ωB97M-V//r2SCAN+rVV10 run on dehydrated surface of amorphous SiO2 bearing strained, exposed Si centers and 1.4 free OH groups per square nanometer, inhibitor layer of aniline (bound by aniline → C6H6N* + H*, opening a bond of the surface), 1.45 nm² periodic slab model (remark: r2SCAN+rVV10 missed its lab check on layers' densities and losses; one more molecule would fit; one patch of a glass that a learned potential made; sensitive to the site; the slab has a lower form) finished: saturation density of molecules, until sites are exhausted or further molecules bind over 1.2 eV more weakly than the first = 1.4 molecules per nm²
ωB97M-V//r2SCAN+rVV10 run on a-Al2O3 slab with 7.2 surface OH per nm², inhibitor layer of ethanol (bound by EtOH + OH* → C2H5O* + H2O), 1.11 nm² periodic slab model (remark: r2SCAN+rVV10 missed its lab check on layers' densities and losses; one patch of a glass that a learned potential made; the slab has a lower form) finished: saturation density of molecules, until sites are exhausted or further molecules bind over 0.6 eV more weakly than the first = 6.3 molecules per nm²
rev-vdW-DF2//r2SCAN+rVV10 run on W(110) (clean surface), inhibitor layer of acetylacetone (enol) (bound by Hacac → C5H7O2* + ½ H2), 1.48 nm² periodic slab model (remark: r2SCAN+rVV10 missed its lab check on layers' densities and losses; this form may be reached only by further steps) finished: saturation density of molecules, until sites are exhausted or further molecules bind over 2.0 eV more weakly than the first = 2.7 molecules per nm²
optB88-vdW//r2SCAN+rVV10 run on a-HfO2 slab with 6.7 surface OH per nm², inhibitor layer of pyrrole (bound by pyrrole + OH* → C4H4N* + H2O), 1.19 nm² periodic slab model (remark: r2SCAN+rVV10 missed its lab check on layers' densities and losses; one patch of a glass that a learned potential made; the full layer is unfavourable at 200 °C and 100 Pa) finished: saturation density of molecules, until sites are exhausted or further molecules bind over 0.5 eV more weakly than the first = 3.3 molecules per nm²
r2SCAN+rVV10 run on Mo(110) (clean surface), inhibitor layer of butyltrihydroxysilane (bound by Si(nBu)(OH)3 → SiC4H11O3* + ½ H2), 1.54 nm² periodic slab model (remark: this method missed its lab check on layers' densities and losses; its electronic state is in doubt) finished: saturation density of molecules, until sites are exhausted or further molecules bind over 1.7 eV more weakly than the first = 5.2 molecules per nm²
RPBE//r2SCAN+rVV10 run on Cu(111) (clean surface), inhibitor layer of benzaldehyde (bound by benzaldehyde → C7H5O* + ½ H2), 1.48 nm² periodic slab model (remark: r2SCAN+rVV10 missed its lab check on layers' densities and losses; the full layer is unfavourable at 200 °C and 100 Pa; this layer may not form) finished: saturation density of molecules, until sites are exhausted or further molecules bind over 0.5 eV more weakly than the first = 4.0 molecules per nm²